First-principles data

MgVI4 (R-3m) by rVV10 (remark: doubtful) -> directionally averaged hole effective mass (harmonic mean) 4.200 mₑ
CaHN (Pnma, #62) by GGA-PBEsol -> directionally averaged hole effective mass (harmonic mean) 0.619 mₑ, VRH shear modulus G 41.84 GPa, modulus of elasticity (Hill average) 103.5 GPa, ν (Hill average) 0.237, polycrystalline longitudinal sound velocity 6.633 km/s
Ba3GeO5 (P-43m, #215) by BLYP (remark: doubtful) -> directionally averaged hole effective mass (harmonic mean) 1.149 mₑ
PdBe2O4 (Cmmm, #65) by r²SCAN+D3(BJ) -> directionally averaged hole effective mass (harmonic mean) 1.987 mₑ
AgInI4 (I-4) by GGA-PBEsol -> directionally averaged hole effective mass (harmonic mean) 0.696 mₑ, VRH shear modulus G 4.65 GPa, modulus of elasticity (Hill average) 11.54 GPa, elastic stiffness c11 10.45 GPa, elastic stiffness c12 3.77 GPa
K5H4F (R-3m, #166) by r²SCAN+D3(BJ) -> directionally averaged hole effective mass (harmonic mean) 2.223 mₑ
Al5In2P4As3 (R3m, #160) by r²SCAN -> directionally averaged hole effective mass (harmonic mean) 0.324 mₑ
SnMgF6 (Fm-3m, #225) by r²SCAN (remark: doubtful) -> directionally averaged hole effective mass (harmonic mean) 2.836 mₑ
Zn3AsCl2I (Pm, #6) by GLLB-SC -> directionally averaged hole effective mass (harmonic mean) 0.344 mₑ
CaSnSe2 (R-3m) by DFT-LDA -> directionally averaged hole effective mass (harmonic mean) 0.242 mₑ
Cs2AuCuSe2 (C2/m) by DFT-LDA (remark: doubtful) -> directionally averaged hole effective mass (harmonic mean) 0.346 mₑ
InNaH4 (Cmcm, #63) by GAM (remark: doubtful: it relaxed to a cell whose proportions differ from the given one's by over 8%) -> directionally averaged hole effective mass (harmonic mean) 1.310 mₑ
Sn2SiN4 (P2_1/m, #11) by GGA-PBEsol -> directionally averaged hole effective mass (harmonic mean) 1.644 mₑ, VRH shear modulus G 44.79 GPa, modulus of elasticity (Hill average) 122.4 GPa, highest zone-center phonon frequency of the computed cell 930.3 cm-1, Si3N4–Sn3N4 mixing energy (P63/m endmembers as reference) 80.98 meV per atom, ν (Hill average) 0.366
Li3SO4F (P-43m, #215) by BLYP (remark: doubtful) -> directionally averaged hole effective mass (harmonic mean) 7.518 mₑ
GaIn2Sc3N6 (P2/m, #10) by r²SCAN -> directionally averaged hole effective mass (harmonic mean) 0.539 mₑ, VRH shear modulus G 129.5 GPa, modulus of elasticity (Hill average) 320.0 GPa, ν (Hill average) 0.235, polycrystalline longitudinal sound velocity 7.775 km/s
CoNiVSi3 (I212121) by r²SCAN (remark: doubtful: the gap is so narrow that the bands may be inverted) -> directionally averaged hole effective mass (harmonic mean) 0.417 mₑ